Computed values

Q: What does HSE06 ΔSCF on r2SCAN+rVV10 geometries give for a surface Zr atom (bonded to 6 O, and to N of the adsorbate; 0.9 Å below the adsorbate-free surface's top heavy atom; one of 3 alike) beside reacted Zr(NMe2)4 (split into C6H18N3Zr (on O and Zr) and C2H6N (on Zr)) on bare monoclinic ZrO2(-111) (coverage 0.75 per nm²) (remark: its lab check passed, but had no case like this; other products may be lower; less sure for a transition metal in a compound)?
A: The Zr 3d5/2 binding energy shift relative to the substrate peak is -0.16 eV.

Task: estimate the r2SCAN+rVV10 result for the reaction Si-H + HF → Si-F + H2 of one molecule with one Si-H bond in amorphous SiCN:H dielectric whose H atomic fraction is 39% (represented by Si₃₆N₂₂C₂₈H₅₄) (at one 1.5 Å bond picked for a low transition state, with the attacked Si bonded to 1 H, 2 N and 1 C, and the leaving H to 1 Si, in the product) (remark: the glass is a bond-switching model).
Answer: Bader charge on the attacked Si atom 3.08 e and Bader charge on the F atom of the molecule -0.88 e

Q: What does r2SCAN-D4//ωB97X-D3(BJ) give for the gas-phase dissociative electron attachment e⁻ + 1,3,5-C6H3F3 → C6H3F2⁻ (SMILES Fc1c[c]cc(F)c1) + F (parent molecule: 1,3,5-trifluorobenzene) (remark: not checked against measurements)?
A: The thermodynamic energy threshold E_thr at 0 K is 3.87 eV.

Q: What does HSE06-D3(BJ)//r2SCAN+rVV10 with a CCSD(T) cluster correction give for the etch step (*O)3Si(OH) + HCl(g) → (*O)3SiCl + H2O(g) (HCl replacing OH) on a-SiO₂ (1.4 free OH nm⁻²) (initial d(Si-O) = 1.62, 1.64, 1.64, 1.66 Å at the reacting Si, 1.62 Å bond broken, cell area 1.45 nm²) (remark: not checked against measurements; one patch of a glass that a learned potential made; one site of one small amorphous model; other bonds change too; the surface is metastable, as it has a lower form)?
A: The energy of reaction for infinitely separated reactants and products is 0.15 eV, the ΔE_rxn from isolated reactants to adsorbed products (before desorption) is -0.17 eV and the desorption energy E_des of the volatile product is 0.31 eV.

Q: What does ωB97M-V//ωB97X-D3(BJ) give for gaseous IrI (name: iridium monoiodide) (remark: a ground state's spin is unsure)?
A: The Ir 6s weight in the excess-electron MO of the relaxed anion is 50 %, the I 5p weight in the excess-electron MO of the relaxed anion is 26 %, the Ir 5d weight in the excess-electron MO of the relaxed anion is 10 %, the residual weight of the relaxed anion's extra-electron orbital after projecting out the occupied free-atom shells is 13 % and the r_rms (added-electron orbital, anion at its optimized geometry) is 2.3 Å.

Q: What does rev-vdW-DF2 give for the activated complex for hydrogen diffusion into the (100) face of rhodium (1.7 hydrogen atoms nm⁻², on the path linking the energetically preferred shallow (≤ 2.15 Å) and deeper (2.15–4.3 Å) subsurface positions)?
A: The maximum displacement of the host atoms is 0.14 Å and the host strain energy E_strain is 0.33 eV.

Task: estimate the DD-RSH-CAM result for Mo on W's site in WO3 (space group P21/c).
Answer: minimum Mo–O interatomic distance in charge state +2 1.71 Å, Mo dopant offset from the lattice site at q = +2 0.44 Å, minimum Mo–O interatomic distance in charge state 0 1.70 Å, Mo dopant offset from the lattice site at q = 0 0.03 Å, minimum Mo–O interatomic distance in charge state -1 1.69 Å and Mo dopant offset from the lattice site at q = -1 0.07 Å

Task: estimate the ωB97M-V/C-PCM//B3LYP-D4 result for the aqueous cleavage of the Si-Ge bond of Si(OSiH3)2(GeH3)-GeH3 (a cluster model of SiGe under its native oxide) by F⁻ (extra explicit waters: 3, etchant: 1 M, mechanism: associative) (remark: this method missed its lab check; rough, as its top isn't a saddle; ωB97M-V's barriers for Ge and SiGe are far above those from measured etch rates).
Answer: Gibbs energy of activation at 25 °C taken as the largest increase from the reactants or any preceding minimum 50.3 kJ/mol and log10 of the Eyring rate constant per bond (s⁻¹) at 25 °C and 1 M etchant 4.0